Simulation summary

We ran PBE+D3(BJ) on P replacing S (PS) in SSeZr (space group C2/m) (1 in every 12 substituted) and found that its unit cell dimension a is 13.25 angstrom, its unit cell dimension b is 3.680 angstrom, its lattice parameter c is 6.382 angstrom, its average distance from the dopant site to its 3 nearest neighbors is 2.547 angstrom and its relative change in mean atomic volume is -1.014 %. When a neutral Al vacancy (VAl) in AlAs6Ga5 (space group R3) (48 atoms per supercell) is calculated with PBE, the mean outward relaxation of the nearest neighbours around the defect is -0.242 angstrom and the maximum host-atom displacement is 0.281 angstrom. When Al5Cu4Ni (space group Cm) is calculated with r2SCAN, the E_form is -0.33 eV atom⁻¹. When a (100)-oriented antiferrodistortive O3SrTi surface (8.3 Å thick) is calculated with MACE-MPA-0 (machine-learned potential), the surface energy is 0.96 J m⁻². We ran r2SCAN on Al replacing Ge (AlGe) in a sheet of GeSSe3Sn (16.7% Al doping) and found that its thickness excluding van der Waals radii is 3.201 angstrom, its average distance from the dopant site to its 6 nearest neighbors is 2.558 angstrom and its change in the in-plane area per atom is -0.911 %. When MnCoNi2B2 (space group Fmm2) is calculated with PW91, the magnetization M is 0.47 μB/atom. We ran MACE-MPA-0 (machine-learned potential) on AlAuGa (space group P4mm) and found that its E_form is -0.16 eV atom⁻¹. When a (110)-oriented slab of O2Si (t ≈ 12 Å, outermost O atoms replaced with Se) is calculated with r2SCAN, the electron affinity χ is 3.75 eV. When the (311) surface of Co (space group Fm-3m) (10.4 Å film) is calculated with PBEsol, the N(E) within ~0.2 eV of E_F is 1.113 states/eV per atom, the spin polarisation near the Fermi level is -71.46 % and the maximum local spin moment is 1.823 μB. We ran PBE on a (11-20)-oriented ordered Ta0.5Nb0.5P surface (space group P-6m2) (6.6 Å thick) (remark: doubtful: it includes the strain energy of another functional's geometry) and found that its surface energy is 2.52 J m⁻². When a (11-20)-oriented Al2As5Ga2In surface (space group R3m) (6.1 Å thick) is calculated with LDA, the ionization potential (IP) is 5.31 eV. When Fe2Hf (space group Fd-3m) is calculated with r2SCAN, the N(E) within ~0.4 eV of E_F is 0.462 states/eV per atom, the spin polarisation near the Fermi level is -0.69 % and the maximum local spin moment is 2.462 μB. When neutral Cu in an interstitial position (Cu_i) in CaMo2O8Pb (space group I-4) (24 atoms per supercell) is calculated with PBEsol, the net spin magnetic moment per cell is 1 μB and the maximum local spin moment is 0.147 μB. We ran LDA on ordered Zr0.25Ti0.75Si (space group Pm) (at a (100) biaxial strain of -2.4%, indices referred to the ordered structure's axes) and found that its N(E) within ~0.4 eV of E_F is 0.385 states/eV per atom. When neutral H in an interstitial position (H_i) in Mg2O6SnTi (space group R3) (40-atom simulation cell, with respect to the elemental phases) is calculated with PBEsol, the defect formation enthalpy ΔH_f is 1.35 eV. We ran PBEsol on a (110)-oriented CoFe2Mn surface (space group P4mm) (5.9 Å thick) and found that its work function Φ is 4.87 eV.